Within DFT-r2SCAN, ordered Sc0.6In0.2Al0.2N in R3m (under 6 GPa) is found to have a hole mass (harmonic mean over directions) of 0.654 m_e.

In3GaAl2N6 in P1 was studied in DFT-r2SCAN (remark: doubtful), where its hole mass (harmonic mean over directions) equals 0.403 m_e.

CsNa2Sb in Fm-3m was studied in PBEsol+D3, where its hole mass (harmonic mean over directions) equals 0.214 m_e, its shear modulus (Hill average) equals 10.89 GPa, its Young's modulus (Hill average) equals 27.56 GPa, its elastic constant C11 equals 41.06 GPa and its elastic constant C12 equals 8.85 GPa.

Within rev-vdW-DF2, SO2 in Aea2 (-2% uniaxial strain parallel to [010]) is found to have a hole mass (harmonic mean over directions) of 1.907 m_e, an energy relative to the unstrained cell of 0.557 meV/atom and a uniaxial stress, positive in tension of -0.329 GPa.

Within DFT-PBEsol, SiO2 in P2_12_12_1 ((010)-plane biaxial strain: +1%) is found to have a hole mass (harmonic mean over directions) of 1.726 m_e, an energy relative to the unstrained cell of -0.022 meV/atom and a mean in-plane stress, positive in tension of 0.393 GPa.

Within DFT-PBEsol, Ba2Ca2SbBiSe in I4mm is found to have a hole mass (harmonic mean over directions) of 0.361 m_e.

Within r²SCAN+D3(BJ), Ge2S3H2 in R-3 ((0001)-plane biaxial strain: +0.75%) (remark: doubtful: two programs disagree under rev-vdW-DF2) is found to have a hole mass (harmonic mean over directions) of 6.972 m_e.

Within DFT-PBEsol, ordered FrNa0.5Li0.5Se in P-4m2 is found to have a hole mass (harmonic mean over directions) of 0.966 m_e, a shear modulus (Hill average) of 10.76 GPa, a Young's modulus (Hill average) of 27.47 GPa, an elastic constant C11 of 35.30 GPa and an elastic constant C12 of 12.08 GPa.

Within DFT-r2SCAN, ScCsTe2O8 in P-3m1 (remark: doubtful) is found to have a hole mass (harmonic mean over directions) of 2.909 m_e.

Within r²SCAN+D3(BJ), C18H8B2N4O4 in P-1 (remark: doubtful) is found to have a hole mass (harmonic mean over directions) of 1.131 m_e.

Within MS1, Al2PSb in I-42d is found to have a hole mass (harmonic mean over directions) of 0.366 m_e.

Mn4P2O9 in Pnma was studied in DFT-r2SCAN, where its hole mass (harmonic mean over directions) equals 2.405 m_e and its largest spin moment on one atom equals 4.309 μB.

Within rVV10, C22H18N4O6S2 in P2_1/c (+1% uniaxial strain parallel to [100]) is found to have a hole mass (harmonic mean over directions) of 3.724 m_e, an energy relative to the unstrained cell of 0.107 meV/atom and a uniaxial stress, positive in tension of 0.327 GPa.

AlNbO4 in Cmcm was studied in TASK, where its hole mass (harmonic mean over directions) equals 1.392 m_e.

Within HLE17, CSe2 in P4_2/mnm (remark: doubtful) is found to have a hole mass (harmonic mean over directions) of 1.380 m_e.

Within DFT (LDA), CO2 in R-3c (at 2 GPa) (remark: doubtful) is found to have a hole mass (harmonic mean over directions) of 4.107 m_e.